{"formula": "HgAl2SiP4", "sg": "I-42m", "case": "(102) surface", "xc": "r2SCAN", "VBM depth below vacuum [eV]": 5.64}
{"formula": "hexagonal BO3Rh", "sg": "P6322", "case": "(10-12) surface plane", "xc": "r2SCAN", "VBM depth below vacuum [eV]": 5.77}
{"formula": "rhombohedral LaS2Tl", "sg": "R-3m", "case": "(0001) surface plane", "xc": "r2SCAN+rVV10", "VBM depth below vacuum [eV]": 4.84}
{"formula": "hexagonal MoTe8W3", "sg": "P63/mmc", "case": "(0001) surface plane", "xc": "r2SCAN+rVV10", "VBM depth below vacuum [eV]": 4.89}
{"formula": "Sb4TeS5", "sg": "Pmn21", "case": "(010) surface", "xc": "r2SCAN+D4", "VBM depth below vacuum [eV]": 5.38}
{"formula": "KAcS2", "sg": "P4/mmm", "case": "(001) surface", "xc": "r2SCAN+rVV10", "VBM depth below vacuum [eV]": 2.31}
{"formula": "Sr3Ca2Ge2N6", "sg": "C2/m", "case": "(11-2) surface", "xc": "r2SCAN", "VBM depth below vacuum [eV]": 2.79}
{"formula": "monoclinic AgGaMgSe3", "sg": "Cm", "case": "(010) surface plane", "xc": "r2SCAN", "VBM depth below vacuum [eV]": 5.84}